rev-vdW-DF2//r²SCAN+rVV10 run on Mo(110) with a terrace F coverage of 3.6 nm⁻², etch step *MoF2 + *F → MoF3(g) (the Mo is an adatom, and takes F from the terrace), simulation cell with a 1.12 nm² cross-section parallel to the surface (remark: not checked against measurements; the open-shell product is less sure) finished: ΔE to the separated products = 4.84 eV
RPBE//rev-vdW-DF2 run on RuCl3(ads) → RuCl2(ads) + Cl(ads) on the Ru(0001) surface (remark: this method puts whole depositions too far uphill) finished: ΔE of reaction with adsorbates at infinite separation = -0.96 eV